Q: What does HSE06 on r2SCAN geometries give for an O atom (bonded to 1 In, 1 Ga and 1 Zn at 1.86 to 2.06 Å) in amorphous InGaZnO4 (cooled at 270 K/ps) (defect-free, quenched sample 2) (remark: such values missed their lab check; a learned potential made the glass)?
A: The ¹⁷O quadrupole coupling C_Q (eQV_zz/h) is 4.06 MHz.